Computed values

Task: estimate the LAK on r2SCAN geometries result for an In atom (bonded to 5 O and 1 H; to 6 O without the defect; 1.98 Å from the defect) at an O vacancy holding one H (charge +1; as H on metal; the missing O was bonded to 3 In and 1 Ga; nearest metals In at 2.2 Å, Ga at 2.3 Å, In at 2.3 Å, In at 2.7 Å and Ga at 3.6 Å) in non-crystalline InGaZnO4 (remark: such values missed their lab check, which had only other elements; a learned potential made the glass).
Answer: QCC C_Q for In-115 195 MHz

Task: estimate the DFT-r2SCAN result for an In atom (bonded to 5 O; 3.07 Å from the defect) at interstitial H (charge -1; as a hydroxyl; nearest metals In at 2.5 Å, Zn at 2.7 Å, In at 2.8 Å, In at 2.8 Å and In at 3.1 Å) in amorphous phase of In-Ga-Zn-O with 2:1:3 cation stoichiometry (remark: such values missed their lab check, which had only other elements; a learned potential made the glass; it may ionize in a larger cell; metals trap two of the electrons, and in HSE06 such forms are almost never as stable as charge +1; includes a lasting rearrangement of the glass; the sign means little, as η is near 1).
Answer: QCC C_Q for In-115 -274 MHz and quadrupole asymmetry parameter η 0.94

Q: What does LAK on r2SCAN geometries give for an In atom (bonded to 5 O; 2.46 Å from the defect) at an O vacancy (charge +2; the missing O was bonded to 1 In, 1 Ga and 1 Zn; nearest metals Ga at 2.3 Å, Zn at 2.4 Å, In at 2.5 Å, Ga at 2.7 Å and Zn at 3.2 Å) in amorphous phase of In-Ga-Zn-O with 1:3:6 cation stoichiometry (remark: such values missed their lab check, which had only other elements; a learned potential made the glass)?
A: The QCC C_Q for In-115 is -207 MHz.

Task: estimate the DFT-r2SCAN result for an In atom (with a share of the trapped electrons; neighbours O at 2.11, 2.20, 2.21 and 2.22 Å; nearest metal In at 3.11 Å; 1.69 Å from the defect) at an O vacancy (charge 0; the missing O was bonded to 3 In; nearest metals In at 1.7 Å, In at 2.0 Å, In at 2.6 Å, In at 3.8 Å and In at 3.8 Å) in non-crystalline In2O3 (remark: such values missed their lab check, which had only other elements; a learned potential made the glass; it may ionize in a larger cell; the sign means little, as η is near 1).
Answer: QCC C_Q for In-115 155 MHz and quadrupole asymmetry parameter η 0.98